RaGeAs₂ (#122) | HSE06+D3 | calculated smallest direct band-gap energy Eg,dir: 0.93 eV | calculated band gap including spin-orbit coupling: 0.55 eV | D_calc: 6.68 g/cm3 | signed distance to the hull of all other phases (positive above): 42 meV per atom
ScMgAl₂ (#139) | r2SCAN+rVV10 | mean atomic volume: 19 A^3/atom
NaSbP₂S₆ (#4) | DFT (r2SCAN) | D_calc: 2.79 g/cm3 | signed distance to the hull of all other phases (positive above): 5 meV per atom | E_coh: 3.33 eV per atom
KPo₄Te₃ (#221) | DFT-PBEsol | rigidity modulus: 10 GPa | Young's modulus E: 27 GPa
Zr₂Nb₃Co₄CuSn₅ (#119), temperature: 300 | DFT (r2SCAN) | lattice thermal conductivity along [001] at 300 K obtained by solving the BTE with r2SCAN force constants: 7.70 W/(m K)
RbTeO₃ (#225), (311) face | DFT (r2SCAN) (remark: perhaps lowered by a distortion) | surface energy: 0.4 J/m^2
RbZn₁₃ (#226) | DFT (r2SCAN) | bulk modulus B: 75 GPa
Ni₂MnO₃ (#164) | r2SCAN with the gap of HSE06, with independent particles | Im(ñ) of the film at 193 nm: 0.69 | 193 nm refractive index (RI) of the film: 1.78
Cu₃Se₄ (#38) | r2SCAN+rVV10, from the optical spectrum | plasma frequency ωp of the free electrons: 2.60 eV
NiAs-type manganese(II) selenide | DFT (r2SCAN) | rigidity modulus: 33 GPa | Young's modulus E: 86 GPa
NbGe2 (P6222) | DFT (r2SCAN) | heat of formation: -0.3 eV per atom; vs observed: formation enthalpy = -20.8 kcal/mol (298 K)
niobium gallium carbide MAX phase (#194) | DFT-PBEsol | net magnetization: 0.0 μ_B/atom